Calculated properties

We ran DFT-r2SCAN on Ba$_{3}$Ir$_{2}$LaO$_{9}$ [P6$_{3}$/mmc] (remark: the magnetic order is undecided) and found that its net magnetic moment μ is 0.1 μB/atom.
We ran DFT-r2SCAN on WO3 [P21/c] and found that its net magnetic moment μ is 0.0 μB/atom.
When Ca2Pd3Ge [R-3m] is calculated with r2SCAN+rVV10, the net magnetic moment μ is 0.0 μB/atom.
When Ge8Se7S [P-1] is calculated with r2SCAN+rVV10, the net magnetic moment μ is 0.0 μB/atom.
We ran DFT (LDA) on Ga$_{2}$Sb$_{2}$Te$_{5}$ [P$\bar{3}$m1] and found that its net magnetic moment μ is 0.0 μB/atom.
When BiMg$_{8}$O$_{32}$Sc$_{15}$ [R$\bar{3}$m] is calculated with r2SCAN0, the net magnetic moment μ is 0.0 μB/atom.
We ran DFT-r2SCAN on ClDyO$_{3}$Ti [C2/m] (remark: 4f moments left out) and found that its net magnetic moment μ is 0.0 μB/atom.
When Al$_{8}$Cu$_{4}$Hf [I4/mmm] is calculated with DFT-r2SCAN, the net magnetic moment μ is 0.0 μB/atom.
When rutile tantalum dioxide is calculated with DFT-r2SCAN, the net magnetic moment μ is 0.0 μB/atom.
We ran B3LYP on C$_{3}$PSi$_{28}$ [I$\bar{4}$3m] and found that its net magnetic moment μ is 0.0 μB/atom.
We ran DFT-r2SCAN on ordered CuIn$_{0.5}$Al$_{0.5}$SeS [P1] and found that its net magnetic moment μ is 0.0 μB/atom.
We ran r2SCAN+D4 on Nb2WSe2S4 [Cm] and found that its net magnetic moment μ is 0.1 μB/atom.